Y2Zr2N3 (R-3m) by r²SCAN -> volume 15 Å³ per atom
Ba₃TiO₅ (P4/ncc) by r²SCAN -> density 5.57 g/cm³, energy above competing phases -11 meV/atom, cohesive energy 5.95 eV/atom
V9Hg2B16 (P-3m1) by r²SCAN -> volume 9 Å³ per atom
SrIr₃GaAl₂ (P4/nmm) by r2SCAN+rVV10 -> density 10.63 g/cm³, energy above competing phases 7 meV/atom, cohesive energy 5.86 eV/atom, states at Fermi level 0.28 per eV per atom
Nd5B4C4S5 (Cmce) by r2SCAN+rVV10 -> energy of formation -1.4 eV per atom
Ti₄ZnAl₁₁ (P4mm) by r²SCAN -> energy of formation -0.4 eV per atom
Mg₄Ru₇Ge₆ (Im3̄m) by r²SCAN -> volume 16 Å³ per atom
Co₃Ni₂Pt (C2), double counting: fixed, kelvin: 600 by r2SCAN+DMFT at 600 K with a fixed double counting, paramagnetic -> paramagnet's gap by DMFT 0.0 eV